At the PBE0 level, Ca on Hf's site next to interstitial H in monoclinic HfO2 (P21/c) shows a binding energy E<sub>b</sub> (positive = bound) for (Ca<sub>Hf</sub>-H<sub>i</sub>)′ formed from Ca<sub>Hf</sub>′′ + H<sub>i</sub><sup>•</sup> of 0.88 eV and a binding energy E<sub>b</sub> (positive = bound) for (Ca<sub>Hf</sub>-H<sub>i</sub>)′′′ formed from Ca<sub>Hf</sub>′′ + H<sub>i</sub>′ of -0.19 eV.